Formula & Case & Functional & Quadrupole coupling constant of ⁶⁷Zn [MHz] & Site spin magnetisation (Voronoi-cell integration) [electrons] \\
\hline
zinc(II) oxide & K at the Zn position, charge 0, spin 1/2, about Cs symmetry, nucleus: Zn with 4 O at 1.93 to 2.04 Å, 2.04 Å from the atom with the most spin, mean of 2 alike & r2SCAN on HSE06 geometries & 19.0 & 0.006 \\